DFT results

According to TASK, V_Si near the SiO$_2$/Si(111) interface (Si side of interface 2, 3.8 Å in, site bound to 4 Si) (remark: one site in one model; one charge is only metastable; a nearby site is lower; a lower state of another sort isn't counted; includes a wider rearrangement of the stack; the defect moves or rebonds away from this site; the same calculation in HSE06 missed its lab check) has an energy of the +1/0 charge transition level above the valence-band maximum of silicon of -0.21 eV.
According to HISS, a Si dangling bond (backed by three Si, a centre of the Pb family) with N in place of the Si near the interface of Si2N2O on Si(001) (0.9 Å into the Si from interface 1) (remark: one site in one model; the same calculation in HSE06 missed its lab check) has an energy of the 0/-1 charge transition level above the valence-band maximum of silicon of 0.78 eV.
At the HISS level, an O vacancy near the interface of HfO2/SiO2 on Si(001) (model 2) (1.6 Å into the amorphous SiO2 from interface 3, the second interface of SiO2 with HfO2, at a site bonded to 1 Hf + 2 Si) (remark: one site in one model; one charge is only metastable; the same calculation in HSE06 missed its lab check) shows an energy of the +1/0 charge transition level above the valence-band maximum of silicon of -1.58 eV.
According to HSE06, a 2H-decorated Si vacancy near the HfO$_2$/Si(001) interface (3.1 Å below the upper HfO$_2$/Si(001) interface (interface 1), in the Si) (remark: one site in one model; a metastable level; the passivant doesn't stay bonded at the defect; includes a wider rearrangement of the stack; its rebonding leaves an atom further out short of a bond; its depth differs with its charge; this method missed its lab check) has an energy of the +4/+3 charge transition level above the valence-band maximum of silicon of 0.49 eV.
According to TASK, interstitial H near the interface of Si3N4 on Si(001) (0.4 Å into the amorphous Si3N4 from interface 1, bonded to 1 N at charge +1, bonded to 1 Si at charge -1) (remark: one site in one model; a metastable level in HSE06; its rebonding leaves an atom further out short of a bond; the same calculation in HSE06 missed its lab check) has an energy of the 0/-1 charge transition level above the valence-band maximum of silicon of 0.15 eV.
At the TASK level, an O vacancy with added 2 H near the interface of Si4O5N2 on Si(001) (4.7 Å into the amorphous Si4O5N2 from interface 1) (remark: one site in one model; one charge is only metastable; the passivant doesn't stay bonded at the defect; the defect moves or rebonds away from this site; its rebonding leaves an atom further out short of a bond; its depth differs with its charge; the same calculation in HSE06 missed its lab check) shows an energy of the +4/0 charge transition level above the valence-band maximum of silicon of -1.77 eV.
At the HSE06 level, interstitial O near the interfaces of the Hf$_{0.5}$Zr$_{0.5}$O$_2$/SiO$_2$ stack on Si(001) (0.1 Å into the Si from interface 4 (lower Si(001) face against SiO$_2$), q=0 bonding 2 Si, q=-2 bonding 2 Si) (remark: one site in one model; one charge is only metastable; the defect moves or rebonds away from this site; not converged with the cell's size; its depth differs with its charge; this method missed its lab check) shows an energy of the 0/-2 charge transition level above the valence-band maximum of silicon of 1.98 eV, a (0/-2) charge transition level below the CBM of Si of -0.85 eV, a (0/-2) charge transition level above the a-Hf$_{0.5}$Zr$_{0.5}$O$_2$ VBM of 5.26 eV, an E$_c$ − E(0/-2), amorphous Hf$_{0.5}$Zr$_{0.5}$O$_2$ of 0.04 eV, a (0/-2) charge transition level above the a-SiO$_2$ VBM of 5.79 eV and an E$_c$ − E(0/-2), amorphous SiO$_2$ of 1.68 eV.